Formula  Space group  Case  Method  Electronic DOS in a window of about ±0.2 eV centered on the Fermi energy [states/eV per atom]
NbVC₂  #187  on the lattice of TaNbC2  LAK  0.311